Calculated properties

HSE06 hybrid DFT predicts that AgCo2GaF8 (space group C2/m) has a calculated minimum direct band gap of 3.77 eV.

HSE06 hybrid DFT predicts that Ca₆CrN₅ (space group P6₃/mcm) has a calculated minimum direct band gap of 2.02 eV.

As measured, Te2Br (phase not stated) has an optical gap of 0.6 eV (powder, diffuse reflectance). HSE06 hybrid DFT gives Te₂Br (space group Cm) a calculated minimum direct band gap of 1.13 eV, a calculated fundamental gap including spin–orbit effects of 0.91 eV and a calculated direct band gap with SOC of 1.00 eV.

HSE06 hybrid DFT gives BaFe₂Nb₄O₁₄ (space group P1̄) a calculated minimum direct band gap of 4.02 eV.

HSE06 hybrid DFT gives La₂Pa₂Se₇ (space group Imm2) a calculated minimum direct band gap of 0.79 eV.

HSE06 hybrid DFT predicts that Ca₂MnGeO₆ (space group P2₁/c) has a calculated minimum direct band gap of 2.71 eV.

r2SCAN meta-GGA predicts that Ba3Al2(PO4)4 (space group P-1) has a calculated minimum direct band gap of 5.81 eV.

HSE06 hybrid DFT gives U₂I₆Br (space group P1) a calculated minimum direct band gap of 0.74 eV.

HSE06 hybrid DFT predicts that Sr3Ac2UN6 (space group C2/m) has a calculated minimum direct band gap of 2.07 eV, a calculated fundamental gap including spin–orbit effects of 1.82 eV and a calculated direct band gap with SOC of 1.88 eV.

r2SCAN+rVV10 gives ordered Rb₀.₇₅K₀.₂₅Cl (space group Pm3̄m) a calculated minimum direct band gap of 5.55 eV.

HSE06 hybrid DFT gives Sr₃Te₂S (space group P3̄m1) a calculated minimum direct band gap of 3.13 eV, a calculated fundamental gap including spin–orbit effects of 2.12 eV and a calculated direct band gap with SOC of 3.00 eV.

HSE06 hybrid DFT gives Sr₂La₃NpN₆ (space group C2/m) a calculated minimum direct band gap of 1.39 eV.

r2SCAN+rVV10 predicts that BaLu2Se4 (space group Pnma) has a calculated minimum direct band gap of 1.62 eV.

HSE06 hybrid DFT predicts that RbCl₂F₇ (space group P1̄) has a calculated minimum direct band gap of 4.86 eV and a calculated fundamental gap including spin–orbit effects of 4.84 eV.

HSE06 hybrid DFT predicts that Ba2SrCaSb2O (space group Immm) has a calculated minimum direct band gap of 0.90 eV, a calculated fundamental gap including spin–orbit effects of 0.75 eV and a calculated direct band gap with SOC of 0.75 eV.

HSE06 hybrid DFT predicts that YbFeTeO₆ (space group P3̄1c) has a calculated minimum direct band gap of 3.93 eV.